Simulation summary

Hf_Al at the 180° (21-30) domain wall in wurtzite AlN, defect of charge +1, one per 83 Å² of domain wall, +4% biaxial strain at right angles to the polar axis, IDB* advancing by moving its pre-existing kinks (one every 2½ cells) by PBEsol on r²SCAN+rVV10 geometries (remark: not checked against measurements; uncorrected for its images' field, which can attract the wall) → barrier for the wall to step through the defect (easier direction) 0.379 eV, barrier for the wall to step through the defect (harder direction) 0.383 eV, highest overall climb for the wall to pass the defect (easier direction) 0.721 eV, highest overall climb for the wall to pass the defect (harder direction) 0.734 eV
intermediate of the gas-phase ligand exchange TiCpCl3 + BH3 → TiHCpCl2 + BH2Cl, singlet state, old and new bonds both present by ωB97M-V//ωB97X-D3(BJ) (remark: not checked against measurements) → enthalpy at 298 K relative to the separated reactants -51.1 kJ/mol
gas-phase dissociative electron attachment e⁻ + W(OMe)2 → W(OMe) + OCH3⁻ by r²SCAN-D4//ωB97X-D3(BJ) (remark: not checked against measurements; a ground state's spin is unsure) → thermochemical threshold energy at 0 K 3.63 eV
a-AlF<sub>3</sub>, reaction Al* + 3 F* + 3 SiH4(g) → Al vacancy + AlH3(g) + 3 SiH3F(g) at a top Al atom (originally bonded to 5 F), lateral cell area of 1.39 nm² by RPBE//r²SCAN+rVV10 (remark: r2SCAN+rVV10 missed its lab check on which materials etch; one site of one small amorphous model) → overall reaction energy per atom removed 4.31 eV
gaseous (CH2SiH3)2, name: 1,4-disilabutane by ωB97M-V//ωB97X-D3(BJ) → change in the cation's energy on relaxing from the neutral's geometry -0.97 eV
dissociative electron ionisation of isolated Zn(O<sub>2</sub>CH) (products: Zn⁺, O<sub>2</sub>CH, 2 e⁻) by PBE0-D3(BJ)//ωB97X-D3(BJ) (remark: not checked against measurements) → thermochemical threshold energy at 0 K 11.39 eV
*CF<sub>2</sub>O → *CFO + *F over Rh(211) by harmonic transition-state theory on optB88-vdW//rev-vdW-DF2 (remark: the same calculation in rev-vdW-DF2 missed its lab check on barriers) → log10 of the forward rate constant in s⁻¹ (200 °C) 11.0, log10 of the forward rate constant in s⁻¹ (300 °C) 11.4, log10 of the forward rate constant in s⁻¹ (400 °C) 11.7, log10 of the backward rate constant in s⁻¹ (300 °C, per site at unit coverages) 1.2, log10 of the reaction probability per collision from the gas (300 °C) 0.0
reaction TaNCl* → TaN* + Cl* on N-terminated ε-TaN(10-11) by harmonic transition-state theory on RPBE//rev-vdW-DF2 → log10 of the forward rate constant in s⁻¹ (200 °C) 5.7, log10 of the forward rate constant in s⁻¹ (300 °C) 6.9, log10 of the forward rate constant in s⁻¹ (400 °C) 7.7, log10 of the backward rate constant in s⁻¹ (300 °C, per site at unit coverages) 9.9
amorphous In-Zn mixed oxide with a molar In-to-Zn ratio of 1:5, Zn atom (bonded to 4 O at 1.91 to 2.13 Å), quenched, defect-free, sample ID 1 by LAK on r²SCAN geometries (remark: such values missed their lab check; a learned potential made the glass) → quadrupole coupling C_Q of ⁶⁷Zn 28.3 MHz
WS<sub>2</sub> (4 ML, layer sequence AbA BcB CbC BcB), atomic planes listed from the bottom, A/B/C for anions and a/b/c for cations by rev-vdW-DF2 (remark: not checked against measurements) → spacing between the facing atomic planes of layers 1 and 2 (from the bottom) 3.051 Å, spacing between the facing atomic planes of layers 2 and 3 (from the bottom) 3.055 Å, spacing between the facing atomic planes of layers 3 and 4 (from the bottom) 3.056 Å
free pair of neutral nitrogen and nickel atoms, head-on impact, CM-frame energies, lowest electronic state obtained by scalar-relativistic ωB97M-V (remark: not checked against measurements) → distance of closest approach (at 1000 eV) 0.3647 Å, distance of closest approach (at 3000 eV) 0.2261 Å
the reaction TiCl4* + Si* → TiCl3* + SiCl* on Si-terminated C54-TiSi2(111) by RPBE//rev-vdW-DF2 (remark: this method puts whole depositions too far uphill; the surface itself rearranges) → reaction energy (each species adsorbed separately) -0.43 eV
pristine am-InGaZnO<sub>4</sub> surface, F atom (bonded to 2 Zn of the surface) of reacted F2 (split into F (on Ga and Zn) and F (on Zn)), adsorbate coverage of 0.86 per nm² by PBEsol ΔSCF on r²SCAN+rVV10 geometries (remark: not checked against measurements; one small patch, and a learned potential made the glass; other products may be lower) → core-level F 1s binding-energy shift (relative to F bonded to F in gaseous F2) -6.72 eV
monoclinic hafnium(IV) oxide, complex of an interstitial N atom and an interstitial H atom, charge -1, spin 1/2, about C1 symmetry, nucleus: N with 1 H at 1.01 Å and 3 Hf at 2.21 to 2.32 Å, part of the defect and with the most spin by DFT-HSE06 (remark: this charge is never the stable one; the sign means little, as η is near 1) → quadrupole coupling eQVzz/h of ¹⁴N -2.92 MHz, field-gradient asymmetry η 0.97
clean germanium (001) surface with a 2×1 reconstruction, reaction H2O(g) → OH* + H* (dissociative adsorption) at neighbouring atoms of two dimers in one row (bare Ge and bare Ge), 2.56 nm² slab cell by transition-state theory on r²SCAN+rVV10 (remark: this method missed its lab check on barriers) → log10 of the rate of crossing the barrier in s⁻¹ (from the gas at 1 Torr, per free site, 300 °C) 1.4, log10 of the rate of crossing the barrier in s⁻¹ (from the gas at 1 Torr, per free site, 400 °C) 1.5, log10 of the rate of crossing the barrier in s⁻¹ (from the gas at 1 Torr, per free site, 500 °C) 1.6, log10 of the rate constant of crossing the barrier in s⁻¹ (from the adsorbed state, 300 °C) 6.3, log10 of the rate constant of crossing the barrier in s⁻¹ (from the adsorbed state, 400 °C) 7.1, log10 of the rate constant of crossing the barrier in s⁻¹ (from the adsorbed state, 500 °C) 7.7
Be-substituted m-phase Hf<sub>0.5</sub>Zr<sub>0.5</sub>O<sub>2</sub> (P21/c) with a Be cation fraction of 6.25% and a compensating O-vacancy fraction of 3.12%, stress-free, Hf<sub>15</sub>Zr<sub>15</sub>Be<sub>2</sub>O<sub>62</sub> SQS supercell, one configuration by DFT-HSE06 (remark: not checked against measurements) → mean optical permittivity 4.23
cubic boron nitride, complex of O replacing N and C replacing B, charge 0, atom: N with 1 C at 1.46 Å and 3 B at 1.54 to 1.58 Å, 1.5 Å from the defect by DFT-r2SCAN → Bader charge of N (ground state) -1.92 e, change in the Bader charge of N (from the perfect crystal) 0.27 e
a-SiO<sub>2</sub> (4.1 OH/nm²), trimethylaluminium adsorbed on a full inhibitor layer of bis(dimethylamino)dimethylsilane (bound by SiMe2(NMe2)2 + H* → SiC4H12N* + C2H7N; 2.1 per nm²), less one molecule per cell,, lateral cell area: 1.45 nm² by transition-state theory on optB88-vdW//r²SCAN+rVV10 (remark: not checked against measurements; one patch of a glass that a learned potential made; the reference layer relaxed to a lower form; the slab has a lower form; with estimated vibrations) → Arrhenius activation energy of molecular desorption (250 °C) 1.12 eV, log10 of the rate constant of molecular desorption in s⁻¹ (150 °C) 4.3, log10 of the rate constant of molecular desorption in s⁻¹ (250 °C) 6.9, log10 of the rate constant of molecular desorption in s⁻¹ (350 °C) 8.6
parallel bilayer of H-MoTe2 in AbA AbA stacking, strain: +2% biaxial, stacking order: bottom → top, anions: uppercase by r²SCAN+rVV10 (remark: not checked against measurements) → energy relative to AbA BcB stacking 90.42 meV per unit cell, interlayer spacing between the facing atomic planes 4.267 Å
AlN(10-10), with one F on each top Al and one H on each top N, after adsorbing 6.5 HF per nm², lateral cell area of 0.93 nm² by r²SCAN+rVV10 (remark: a rebuilt layer, which a real surface needn't reach) → highest occupied level of the slab's upper half (relative to vacuum) -7.11 eV, lowest unoccupied level of the slab's upper half (relative to vacuum) -2.56 eV
wurtzite GaN with Ca on 4.17% of the cation sites and Zr on 4.17% of the cation sites, stress-free, one quasi-random Ga44Ca2Zr2N48 cell by r²SCAN+rVV10 → volume per cation site 23.37 Å³, c/a ratio 1.616, mean internal parameter u 0.3787
Nb,N-codoped polar orthorhombic HfO<sub>2</sub> (Pca2₁) with Nb on 12.5% of cation sites and N on 6.25% of anion sites, no applied stress, one quasirandom Hf<sub>28</sub>Nb<sub>4</sub>O<sub>60</sub>N<sub>4</sub> supercell, lowest-energy route found for polarity inversion of 32 f.u., path unconstrained by DFT-r2SCAN (remark: not checked against measurements) → switching barrier 64.2 meV per formula unit
formation of AsH<sub>3</sub> and In(OH)<sub>3</sub>(H<sub>2</sub>O) from H<sub>2</sub>O and In(OH)<sub>2</sub>(AsH<sub>2</sub>)(H<sub>2</sub>O) in aqueous solution, undissociated species, c = 1 mol/L, pure H2O as implicit solvent only by ωB97M-V/SMD//B3LYP-D4 (remark: checked against only a few measurements) → Gibbs energy of reaction at 25 °C 39.3 kJ/mol, electronic energy of reaction 62.0 kJ/mol
reaction MoH2(EtCp)2(g) + 9 CH3OH(g) → Mo(s) + 9 CO(g) + 14 CH4(g) by ωB97M(2) with measured sublimation enthalpies (remark: the same calculation in ωB97M-V missed its lab check) → reaction enthalpy at 298 K -3.85 eV